Simulation summary

| crystal | case | theory | mean Ta-N bond length [Å] | shortest intermolecular C-H contact [Å] | shortest intermolecular H-H contact [Å] | shortest intermolecular N-H contact [Å] |
|---|---|---|---|---|---|---|
| solid Ta(C19H33N3)(NMe2)3 (C19H33N3 has SMILES C1CCC(N=C([N-]C2CCCCC2)[N-]C2CCCCC2)CC1) | molecular crystal, space group P-1, 2 formula units per primitive cell | rev-vdW-DF2 | 2.038 | 2.52 | 2.08 | 2.67 |